As₃GeInZn (space group Cm) ((001)-plane biaxial strain: -3%) was studied in MACE-MPA-0 (machine-learned potential), where its strain-induced change in total energy equals 11.11 meV/atom and its average in-plane stress (σxx + σyy)/2 (tensile > 0) equals -2.378 GPa.